Q: What does BLYP give for a neutral Rb-site vacancy in perovskite-type RbNbO3 (Amm2) (30-atom supercell, referenced to the pure elements) (remark: doubtful: it includes the strain energy of another functional's geometry)?
A: The defect formation energy is 3.55 eV.